Calculated properties

| Crystal | System | Method | Remark | Latent heat of sublimation at 298 K [kJ mol⁻¹] |
|---|---|---|---|---|
| solid Os(tfac)2(CO)2 | molecular crystal, space group P-1, 2 formula units per primitive cell, hypothetical packing copied from the Ru analogue, an ordered model of a disordered crystal | r²SCAN+rVV10//rev-vdW-DF2 | the same calculation in rev-vdW-DF2 missed its lab check on differences between like compounds | 117.2 |